r2SCAN+U run on nickel niobate (NiNb₂O₆) (space group P-31m) finished: ΔEf = -2.53 eV per atom
r2SCAN+rVV10 run on PrAuSb₂ (space group P4/nmm) finished: ΔEf = -0.81 eV per atom
r2SCAN+rVV10 run on LiNbO3-type ZnTiO3 (space group R3c) finished: ΔEf = -2.69 eV per atom; vs lab value: ZnTiO3 (R-3): formation enthalpy = -309.1 kcal/mol (298 K)
r2SCAN+U run on KMn2O4 (space group P21) finished: ΔEf = -1.73 eV per atom
DFT-r2SCAN run on Na2TlGaS4 (space group I-4) finished: ΔEf = -0.91 eV per atom
DFT-PBE run on La₄Eu₃Rh₄Te₅ (space group R-3m) finished: ΔEf = -1.27 eV per atom
DFT-r2SCAN run on chromium diselenide (CrSe₂) (space group Pnnm) finished: ΔEf = -0.66 eV per atom
DFT-PBE run on sodium yttrium bromide (Na₃YBr₆) (space group C2/m) finished: ΔEf = -1.71 eV per atom
optB86b-vdW run on OsSeI (space group P2₁/c) finished: ΔEf = 0.26 eV per atom
DFT-r2SCAN run on NaCdAs (space group P4/nmm) finished: ΔEf = -0.48 eV per atom
DFT-r2SCAN run on CuUN₂ (space group R-3m) finished: ΔEf = -1.03 eV per atom
DFT-r2SCAN run on MgCoGe2 (space group Pnma) finished: ΔEf = -0.04 eV per atom
r2SCAN+rVV10 run on Ga₂HfF₆ (space group R-3) finished: ΔEf = -3.01 eV per atom
r2SCAN+rVV10 run on In₃Te₄ (space group R-3m) finished: ΔEf = -0.40 eV per atom
DFT-PBE run on Ba₂Bi₂O₂Se₃ (space group C2/m) finished: ΔEf = -1.53 eV per atom
DFT-r2SCAN run on Li₄CaZnFe₄O₁₀ (space group P1) finished: ΔEf = -1.99 eV per atom
r2SCAN+rVV10 run on Be₄Si₂O₇(OH)₂·H₂O (space group Imm2) finished: ΔEf = -2.43 eV per atom
DFT-r2SCAN run on CaAlBO₄ (space group I-4) finished: ΔEf = -3.10 eV per atom
DFT-r2SCAN run on elpasolite Cs₂KFeF₆ finished: ΔEf = -2.96 eV per atom
DFT-r2SCAN run on TiFeAl (space group Ama2) finished: ΔEf = -0.34 eV per atom
DFT-PBE run on CrPSe3 (space group C2/m) finished: ΔEf = -0.27 eV per atom
DFT-r2SCAN run on Hf₂CuAuIn₂ (space group P-4m2) finished: ΔEf = -0.36 eV per atom
r2SCAN+rVV10 run on Ga(OH)F₂ (space group Cc) finished: ΔEf = -2.28 eV per atom
DFT-HSE06 run on RbCo₂O₄ (space group I-4) finished: ΔEf = -1.21 eV per atom
DFT-r2SCAN run on CsTlAlF5 (space group P-6m2) finished: ΔEf = -3.19 eV per atom
DFT-r2SCAN run on La₂MnMoO₆ (space group P2₁/c) finished: ΔEf = -2.91 eV per atom
DFT-r2SCAN run on VMnB₂ (space group Amm2) finished: ΔEf = -0.64 eV per atom
r2SCAN+D4 run on NbSe₂Br₂ (space group P-1) finished: ΔEf = -0.91 eV per atom
r2SCAN+rVV10 run on Na₃Mn₈As₃Te₅ (space group Pmm2) finished: ΔEf = -0.60 eV per atom
DFT-r2SCAN run on Ir2F9 (space group P1) finished: ΔEf = -1.56 eV per atom
r2SCAN+rVV10 run on Tl₆ThI₁₀ (space group P-1) finished: ΔEf = -0.90 eV per atom
DFT-r2SCAN run on SrGaPbH (space group P3m1) finished: ΔEf = -0.48 eV per atom